DFT results

Task: estimate the hybrid DFT (HSE06) result for a nearest-neighbor Si_Al–Y_Al pair in AlN (charge 0, spin 1/2, about C1 symmetry, nucleus: Al with 4 N at 1.88 to 1.90 Å, 3.12 Å from the atom with the most spin).
Answer: quadrupole coupling eQVzz/h of ²⁷Al -2.25 MHz, field-gradient asymmetry η 0.41, net spin on the atom (in its Voronoi cell) 0.018 electrons, net s spin on the atom (in its PAW sphere) 0.006 electrons, net p spin on the atom (in its PAW sphere) 0.006 electrons and net d spin on the atom (in its PAW sphere) 0.001 electrons

Task: estimate the PBEsol on HSE06 geometries result for the Ni_i defect in corundum (Al2O3) (charge +1, spin 1/2, about Ci symmetry, nucleus: Al with 6 O at 1.84 to 1.97 Å, 3.67 Å from the atom with the most spin, mean of 2 alike).
Answer: quadrupole coupling eQVzz/h of ²⁷Al 1.96 MHz and net spin on the atom (in its Voronoi cell) 0.002 electrons